formula; symmetry; functional; atomic volume [Å3/atom]
Cd₂SeTe; P3m1; PET-OMat-S (machine-learned potential); 33.1
InAlP₂; P3m1; PET-OMAD-S (machine-learned potential); 22.8